Computed values

GGA-PBEsol run on monoclinic Sc3SbGa4O12 in P2, no. 3 finished: mean electron effective mass = 0.83 electron masses